We ran DFT-LDA on Zr_i[0] in trigonal zirconium(IV) telluride [P-3m1] (27-atom simulation cell, +1% equibiaxial strain parallel to (0001)) and found that its density of states within about 0.4 eV of the Fermi level is 0.412 states/eV per atom. As measured, TiN (Fm-3m) has a work function of 3.74 eV. We ran r²SCAN on the titanium(III) nitride (110) surface (film thickness 5.9 Å) and found that its work function is 3.1 eV.